Task: estimate the r2SCAN result for LaZrNi10 (space group Pmmm, no. 47) (remark: metallic, and in good metals electrons carry most of the heat).
Answer: bulk over shear modulus 2.29, longitudinal sound speed 5.57 km/s, transverse sound speed 2.93 km/s, mean sound speed 3.27 km/s, Debye temperature 412 K and minimum lattice thermal conductivity 1.1 W/(m K)

Q: What does r2SCAN + SOC give for Na3GaAs2 (space group Ibam)?
A: The valence spin splitting is 0.00 meV, the valence spin splitting coefficient α is 0.00 eV Å, the conduction spin splitting is 0.00 meV and the conduction spin splitting coefficient α is 0.00 eV Å.

Task: estimate the r2SCAN result for Ca2RhIn3 (space group P63/mmc).
Answer: mean Bader charge (Ca) 1.33 e, mean Bader charge (Rh) -1.23 e and mean Bader charge (In) -0.48 e

Task: estimate the r2SCAN shifted to the HSE06 gap result for SrLaCuGaO5 (space group Cc, no. 9).
Answer: onset of direct absorption at 1 per μm 3.74 eV, calculated onset above band gap 0.71 eV, onset of direct absorption at 10 per μm 3.84 eV, direct absorption at 589 nm 0.00 per μm and efficiency of an ideal solar cell 0.5 μm thick by direct absorption 0.3 %